r2SCAN predicts that a Ca<sub>3</sub>AlN<sub>3</sub>(100) slab (No. 14) (Ca-terminated, with Ca and N beneath) has an outer atoms move out from slab middle (Ca) of -0.17 Å.